According to RPBE-D3//r2SCAN+rVV10, CF on mono-Cl-terminated Si(100)-(2×1), both dimer atoms carrying one Cl each (coverage 0.85 per nm², reacted: its C on 2 Si, inserted into a surface bond, and in the surface 1 Si-Si bond opened) (remark: not checked against measurements; other products may be lower) has a reactive chemisorption energy, gas-phase reference (negative = exothermic) of -2.81 eV.
At the DFT-PBEsol level, half-Heusler MgPtSb (F-43m, #216) shows an a-axis length of 6.277 Å. Experiment gives MgPtSb (F-43m) a = 6.263 Å (filled zincblende type).
At the DFT-HSE06 level, the Ti interstitial (Ti_i) in ferroelectric LiTaO3 (atoms exchanged with reservoirs of the pure elements) (remark: a lower state may be missing; the guest may have taken a host atom's site; a hybrid suits this metal reservoir poorly; not checked against measurements) shows an E_form (E_F at midgap) of -5.75 eV, a lowest-formation-energy charge state at midgap of 4 e, a formation energy (charge +4, Fermi level at VBM) of -16.72 eV, a formation energy (charge +3, Fermi level at VBM) of -13.05 eV, a formation energy (charge +1, Fermi level at VBM) of -3.34 eV and a formation energy (charge 0, Fermi level at VBM) of 1.86 eV.
According to DFT-HSE06, an oxygen–silicon divacancy (V_O–V_Si) in low quartz (SiO2) (total spin moment of 0 μB in the +2 charge state and 1 μB in the +1 charge state, with a metastable structure in the +2 charge state) (remark: a lower electronic state was found; it has rearranged away from the named sites; one charge is never the lowest (negative U); an unsure charge correction; from an extrapolated curve; such values missed their lab check) has a structural relaxation energy of the q = +2 state from the atomic positions of the q = +1 state of 4.18 eV.
At the ωB97M-V/C-PCM//B3LYP-D4 level, Al-O bond breaking by acid hydrolysis (H3O⁺, aqueous) in the AlF2(H2O)-OAl(OH)2(H2O) cluster model of Al2O3 (1 M etchant, +3 explicit H2O, hydrolytic cleavage) (remark: this method missed its lab check; the metal has fewer neighbors than in many solids, so may react far more easily than its film; the metal may hold too few waters; ωB97M-V's barriers on metals are below measured ones; forms with a further bridge, which can be much lower, were left out) shows a Gibbs free energy of activation ΔG‡ at 25 °C for the greatest climb from the reactants or any previously reached minimum of 60.8 kJ mol⁻¹ and a per-bond log10 TST rate (rate in s⁻¹) for 1 M etchant at T = 25 °C of 2.1.
At the r2SCAN+rVV10 on rescaled rev-vdW-DF2 geometries level, substitutional O on the Si site 3.5 Å below the Ni-terminated δ-Ni2Si(100) surface (unit cell with b < a < c) (remark: the same calculation in rev-vdW-DF2 missed its lab check on pure metals; the clean slab may be magnetic) shows a reaction energy for substituting O for Si, consuming H2O(g) and releasing H2(g) and Si(s) of 4.00 eV.
According to r2SCAN ΔSCF on r2SCAN+rVV10 geometries, a C atom (bonded to 3 H and N; one of 8 alike) of intact adsorbed Ti(NMe2)4 on bare Mo(110) (coverage 0.89 per nm²) (remark: not checked against measurements; the hole is probably overscreened in this small cell; a charge-transfer final state, so the main line may lie higher) has a ΔBE(C 1s) relative to C bound to 3 H and N in TDMAT vapor, with the surface's pre-adsorption work function φ added of 0.04 eV and a final-state (screening) part of the C 1s shift (relative to C bonded to 3 H and N in gaseous Ti(NMe2)4, after adding the adsorbate-free surface's work function) of -1.60 eV.
According to ωB97M-V/SMD//B3LYP-D4, the aqueous cleavage of the Si-Ge bond of Si(GeH3)2F-GeH3 (a cluster model of SiGe) by OH⁻ (3 further explicit waters, etchant at 1 mol/L, associative path) (remark: this method missed its lab check; ωB97M-V's barriers for Ge and SiGe are far above those from measured etch rates) has a contribution of the gas-phase electronic energy to Δ‡G at T = 25 °C of -96.6 kJ mol⁻¹, a continuum solvation contribution to the Gibbs energy of activation at 25 °C of 67.8 kJ mol⁻¹, a zero-point correction to the Gibbs free energy barrier at 25 °C of 2.9 kJ mol⁻¹, a finite-temperature enthalpy correction to the Gibbs free energy barrier (without ZPVE) at 25 °C of -2.7 kJ mol⁻¹ and an entropic component of the activation free energy (−TΔS, 25 °C) of 61.3 kJ mol⁻¹.
According to DFT-r2SCAN, fcc Cu(111) / ≈10 Å melt-quenched a-Ta2N / fcc Cu(111) (most stable of 3 small realizations, stack listed from the bottom, parallel close-packed rows, two leads twin-related) (remark: a learned potential made the glass) has a net sheet charge density of the lower Cu (Bader partitioning) of -3.4 e/nm², a net Bader charge per unit area of the Ta2N of 6.7 e/nm² and a net sheet charge density of the upper Cu (Bader partitioning) of -3.3 e/nm².
At the HSE06-D3//r2SCAN+rVV10 level, SiH2Cl2 adsorbed on hydroxylated bixbyite In2O3(111), with 3.4 bridging OH per nm² (coverage 0.56 per nm², intact) (remark: not checked against measurements; a bond of the surface opens) shows an adsorption energy, defined as E(adsorbate/surface) − E(surface) − E(free adsorbate) of -1.87 eV.
At the r2SCAN+rVV10 level, BCl3 on the bare Cu2O(111) surface (associative (non-dissociative) adsorption at 0.81 nm⁻²) (remark: the surface is metastable, as it has a lower form) shows a total Bader charge summed over the adsorbate atoms, net of nuclear charge of 0.20 e and a ΔE_vac on adsorption of 0.14 eV.
According to HSE06 (partly with r2SCAN force constants) + T-matrix and Boltzmann transport, a H substitutional (H_C) in diamond (C) (1×10²⁰ cm⁻³ neutral defects, each with 1 unpaired electron and hydrogen relaxed off-center) (remark: the same calculation in r2SCAN missed its lab check; leaves out scattering by the defect's spin or reorientation; from a small supercell, whose images affect the defect strongly) has a mode-averaged phonon-defect scattering rate at 4 THz with only the interatomic force constants (IFCs) perturbed of 0.59 ns⁻¹, a mode-averaged phonon-defect scattering rate at 6 THz with only the interatomic force constants (IFCs) perturbed of 3.9 ns⁻¹, a mode-averaged phonon-defect scattering rate at 8 THz with only the interatomic force constants (IFCs) perturbed of 38 ns⁻¹, a mode-averaged phonon-defect scattering rate at 12 THz with only the interatomic force constants (IFCs) perturbed of 110 ns⁻¹, a mode-averaged phonon-defect scattering rate at 16 THz with only the interatomic force constants (IFCs) perturbed of 160 ns⁻¹ and a mode-averaged phonon-defect scattering rate at 24 THz with only the interatomic force constants (IFCs) perturbed of 110 ns⁻¹.